Computed values

MAX-phase Mo2GaC by G0W0@r2SCAN → lifetime of electrons at 2 eV by G0W0 3.8 fs, inelastic mean free path of electrons at 2 eV by G0W0 1.6 nm, inelastic mean free path of electrons at 5 eV by G0W0 0.8 nm, lifetime of holes at 2 eV by G0W0 6.2 fs, inelastic mean free path of holes at 2 eV by G0W0 1.9 nm
LuFe6Sn6 [P6/mmm] by DFT (r2SCAN) → energy of formation -0.06 eV per atom
Al2IrO6 [P4_2/mnm], temperature: 300, mass of: Al, mass: 45.0 by Boltzmann equation in PET-OMat, on a structure that the potential relaxed and DFT didn't, with Al's mass set to 45 (remark: without scattering by electrons or spins) → mean lattice thermal conductivity at 300 K by the Boltzmann equation in a learned potential, with one element's mass changed 25.53 W/(m K), lattice thermal conductivity in its best direction at 300 K by the Boltzmann equation in a learned potential, with one element's mass changed 26.59 W/(m K), lattice thermal conductivity in its worst direction at 300 K by the Boltzmann equation in a learned potential, with one element's mass changed 25.00 W/(m K), ratio of the best direction's lattice thermal conductivity to the worst's at 300 K by the Boltzmann equation in a learned potential, with one element's mass changed 1.06, mean lattice thermal conductivity with one isotope of each element at 300 K by the Boltzmann equation in a learned potential, with one element's mass changed 25.99 W/(m K), lattice thermal conductivity along a at 300 K by the Boltzmann equation in a learned potential, with one element's mass changed 25.00 W/(m K)
ordered Ba1.5Ca0.5Si [P2_1/m] by optB86b-vdW → energy of formation -0.46 eV per atom
scheelite-type hafnium germanate by DFT (r2SCAN) → lattice thermal conductivity in its best direction at 600 K by the Boltzmann equation in r2SCAN 6.83 W/(m K)
hydrazine bisborane [Pc] by DFT (r2SCAN) → net moment 0.00 μB per atom
LaPt5 [P6/mmm] by DFT (r2SCAN) → plasma energy in r2SCAN 4.99 eV, resistivity at 300 K of a square wire 8 nm wide in r2SCAN 19.0 μΩ cm, phonon-limited resistivity at 77 K by Ziman's formula in r2SCAN 4.61 μΩ cm, Drude lifetime of the electrons at 300 K in r2SCAN 8.9 fs, rise of the phonon-limited resistivity with temperature at 300 K in r2SCAN 0.344 % per K, ratio of the highest to the lowest resistivity by direction 2.20
sodium tetrachloroindate [C2/m], gap: G0W0 by the Bethe-Salpeter equation (on r2SCAN's bands, from G0W0's gap) → theoretical photon energy of the first bright exciton (counted from G0W0's gap) 4.96 eV
corundum-type Mg4Nb2O9 by r2SCAN+rVV10 → shear modulus 82 GPa, Young's modulus 210 GPa
CuV(PO4)2 [P-1] by r2SCAN+U → density 3.81 g/cm³, energy above competing phases 10 meV/atom
KTlBr4 [Pnna] by G0W0@r2SCAN → electrons' onset of fast impact ionisation by G0W0 10.32 eV, theoretical band gap by G0W0, as the ionisation rates use it 4.46 eV, lifetime of electrons 15 eV above the conduction bottom by G0W0 1.59 fs
Rb4RuO5 [C2] by DFT (r2SCAN) → net moment 0.00 μB per atom